At the r2SCAN level, H4O2SrY2 (space group No. 139) shows a minimum splitting between the top two valence bands near the VBM of 1.70 eV, a smallest principal effective mass of holes of 0.42 m_0, an effective hole mass mh* along the direction of largest mass of 0.46 m_0, an abs(Ev↑ − Ev↓) of 0.00 eV and a separation ΔE between the top valence band and the next lower band at the hole band edge of 1.87 eV.